* K2NaDyF6 (No. 87): r2SCAN distance to the next valence band 0.00 eV
* C17H12MnNO4 (No. 2): r2SCAN+rVV10 distance to the next valence band 0.16 eV
* Ba4Sb4Se11 (No. 58): r2SCAN+rVV10 distance to the next valence band 0.00 eV
* AuInSe2 (No. 113): r2SCAN+rVV10 distance to the next valence band 0.00 eV
* KBS4O12Cl4 (Cc): r2SCAN distance to the next valence band 0.00 eV
* C21H30CuF6Sb (R3): r2SCAN+rVV10 distance to the next valence band 0.00 eV
* Ag6MgBr8 (No. 225): r2SCAN+rVV10 distance to the next valence band 0.00 eV
* Al4SnSe7 (No. 31): r2SCAN+rVV10 distance to the next valence band 0.00 eV
* AgSc5Te8 (No. 216): r2SCAN+rVV10 distance to the next valence band 0.00 eV
* Rb2Ca2AsP (P4mm): r2SCAN+rVV10 distance to the next valence band 0.02 eV
* K3Na2InBr6 (C2/m): r2SCAN+rVV10 distance to the next valence band 1.50 eV
* C5H6N6S4 (No. 2): r2SCAN+rVV10 distance to the next valence band 0.06 eV